We ran r²SCAN+rVV10 on In₃Se₄ (space group R3̄m) and found that its ħω_p,a is 4.05 eV, its b-axis plasma frequency is 4.05 eV, its ωp,c is 1.21 eV and its largest principal plasma frequency is 4.05 eV.
We ran r²SCAN+rVV10 on Cu₂RhZr (space group Pmmn) and found that its ħω_p,a is 4.77 eV, its b-axis plasma frequency is 3.74 eV, its ωp,c is 3.58 eV and its largest principal plasma frequency is 4.77 eV.
We ran r²SCAN+rVV10 on B27 CuY and found that its ħω_p,a is 3.29 eV, its b-axis plasma frequency is 2.93 eV, its ωp,c is 2.98 eV and its largest principal plasma frequency is 3.29 eV.
We ran r²SCAN+rVV10 on SnHgSe (space group Cmme) and found that its ħω_p,a is 3.97 eV, its b-axis plasma frequency is 3.08 eV, its ωp,c is 2.90 eV and its largest principal plasma frequency is 3.97 eV.
When Zn₅Hf₃ (space group Cmcm) is calculated with r²SCAN+rVV10, the ħω_p,a is 3.65 eV, the b-axis plasma frequency is 3.26 eV, the ωp,c is 3.34 eV and the largest principal plasma frequency is 3.65 eV.
We ran r²SCAN+rVV10 on NaSn3Se4 (space group Cmmm) and found that its ħω_p,a is 2.91 eV, its b-axis plasma frequency is 2.60 eV, its ωp,c is 3.02 eV and its largest principal plasma frequency is 3.02 eV.
When Ti₅Ba₂O₉ (space group P4/mmm) is calculated with r²SCAN+rVV10, the ħω_p,a is 1.48 eV, the b-axis plasma frequency is 1.48 eV, the ωp,c is 1.05 eV and the largest principal plasma frequency is 1.48 eV.
We ran r²SCAN+rVV10 on Ta₂Te₃ (space group C2/m) and found that its ħω_p,a is 1.77 eV, its b-axis plasma frequency is 1.90 eV, its ωp,c is 1.63 eV and its largest principal plasma frequency is 1.90 eV.
We ran r²SCAN+rVV10 on Nb₃C₂ (space group R3̄m) and found that its ħω_p,a is 4.78 eV, its b-axis plasma frequency is 4.78 eV, its ωp,c is 5.76 eV and its largest principal plasma frequency is 5.76 eV.
When Sn₄As₃ (space group I4̄3d) is calculated with r²SCAN+rVV10, the ħω_p,a is 3.85 eV, the b-axis plasma frequency is 3.85 eV, the ωp,c is 3.85 eV and the largest principal plasma frequency is 3.85 eV.
When TaRaSe₃ (space group P6₃/mmc) is calculated with r²SCAN+rVV10, the ħω_p,a is 1.34 eV, the b-axis plasma frequency is 1.34 eV, the ωp,c is 3.00 eV and the largest principal plasma frequency is 3.00 eV.
When 1T-MoS₂ is calculated with r²SCAN+rVV10, the ħω_p,a is 3.81 eV, the b-axis plasma frequency is 3.81 eV, the ωp,c is 1.96 eV and the largest principal plasma frequency is 3.81 eV.
We ran r²SCAN+rVV10 on Sn₃GaSr₄ (space group Pmm2) and found that its ħω_p,a is 1.86 eV, its b-axis plasma frequency is 3.07 eV, its ωp,c is 0.59 eV and its largest principal plasma frequency is 3.07 eV.
When ScGeTe₃ (space group P2₁/m) is calculated with r²SCAN+rVV10, the ħω_p,a is 1.23 eV, the b-axis plasma frequency is 3.41 eV, the ωp,c is 1.53 eV and the largest principal plasma frequency is 3.41 eV.
We ran r²SCAN+rVV10 on In₂Rh₃S₂ shandite and found that its ħω_p,a is 3.11 eV, its b-axis plasma frequency is 3.11 eV, its ωp,c is 3.08 eV and its largest principal plasma frequency is 3.11 eV.
We ran r²SCAN+rVV10 on In₂Sc₃Se₆ (space group C2/m) and found that its ħω_p,a is 2.11 eV, its b-axis plasma frequency is 1.70 eV, its ωp,c is 2.64 eV and its largest principal plasma frequency is 2.68 eV.
When Mg₅SbI₄ (space group I4/m) is calculated with r²SCAN+rVV10, the ħω_p,a is 3.48 eV, the b-axis plasma frequency is 3.48 eV, the ωp,c is 4.89 eV and the largest principal plasma frequency is 4.89 eV.
When Tl4Pb4Sn (space group I4/mmm) is calculated with r²SCAN+rVV10, the ħω_p,a is 5.74 eV, the b-axis plasma frequency is 5.74 eV, the ωp,c is 6.01 eV and the largest principal plasma frequency is 6.01 eV.
We ran r²SCAN+rVV10 on Au₃Nb (space group I4/mmm) and found that its ħω_p,a is 4.18 eV, its b-axis plasma frequency is 4.18 eV, its ωp,c is 4.05 eV and its largest principal plasma frequency is 4.18 eV.
We ran r²SCAN+rVV10 on Ga₃SrGe (space group I4mm) and found that its ħω_p,a is 6.30 eV, its b-axis plasma frequency is 6.30 eV, its ωp,c is 2.30 eV and its largest principal plasma frequency is 6.30 eV.
We ran DFT (r2SCAN) on AuSrAs (space group P6₃/mmc) and found that its ħω_p,a is 1.50 eV, its b-axis plasma frequency is 1.50 eV and its ωp,c is 0.43 eV.
We ran r²SCAN+rVV10 on Sn₂TlSe₃ (space group P3̄m1) and found that its ħω_p,a is 3.52 eV, its b-axis plasma frequency is 3.52 eV, its ωp,c is 3.92 eV and its largest principal plasma frequency is 3.92 eV.
We ran r²SCAN+rVV10 on GaPd₂Ba (space group Pmmn) and found that its ħω_p,a is 5.35 eV, its b-axis plasma frequency is 4.44 eV, its ωp,c is 2.04 eV and its largest principal plasma frequency is 5.35 eV.
We ran r²SCAN+rVV10 on SnLiAs (space group R3̄m) and found that its ħω_p,a is 0.52 eV, its b-axis plasma frequency is 0.52 eV, its ωp,c is 0.43 eV and its largest principal plasma frequency is 0.52 eV.
We ran r²SCAN+rVV10 on ZrHSe (space group Cm) and found that its ħω_p,a is 0.58 eV, its b-axis plasma frequency is 1.12 eV, its ωp,c is 0.84 eV and its largest principal plasma frequency is 1.12 eV.
We ran r²SCAN+rVV10 on Bi₂Sn₃In₂ (space group Pnnm) and found that its ħω_p,a is 4.03 eV, its b-axis plasma frequency is 4.77 eV, its ωp,c is 6.39 eV and its largest principal plasma frequency is 6.39 eV.
When MnP-type ZrTe is calculated with r²SCAN+rVV10, the ħω_p,a is 1.99 eV, the b-axis plasma frequency is 2.25 eV, the ωp,c is 1.69 eV and the largest principal plasma frequency is 2.25 eV.
When Rb2Tl2Br5 (space group Ima2) is calculated with r²SCAN+rVV10, the ħω_p,a is 0.63 eV, the b-axis plasma frequency is 2.22 eV, the ωp,c is 2.00 eV and the largest principal plasma frequency is 2.22 eV.
When Ti₈Li₅O₁₆ (space group P1) is calculated with r²SCAN+rVV10, the ħω_p,a is 1.23 eV, the b-axis plasma frequency is 1.87 eV, the ωp,c is 1.78 eV and the largest principal plasma frequency is 2.31 eV.
When hexagonal TiBaS₃ (space group P6₃/mmc) is calculated with r²SCAN+rVV10, the ħω_p,a is 0.53 eV, the b-axis plasma frequency is 0.53 eV, the ωp,c is 0.60 eV and the largest principal plasma frequency is 0.60 eV.
We ran r²SCAN+rVV10 on Cu2Sb-type MnAlGe (space group P4/nmm) and found that its ħω_p,a is 3.58 eV, its b-axis plasma frequency is 3.58 eV, its ωp,c is 3.69 eV, its largest principal plasma frequency is 3.69 eV and its majority-minus-minority spin difference in the squared Drude plasma frequency Δ(ω_p²) is 5.5 eV².
When ZnIn5S8 (space group F-43m) is calculated with r²SCAN+rVV10, the ħω_p,a is 2.95 eV, the b-axis plasma frequency is 2.95 eV, the ωp,c is 2.95 eV and the largest principal plasma frequency is 2.95 eV.